Simulation summary

[DFT-HSE06] AgCo2Sc5 in Fmmm, No. 69, neutral Sc_Co, 32 atoms per supercell: electronic DOS in a window of about ±0.4 eV centered on the Fermi energy = 0.789 states/eV per atom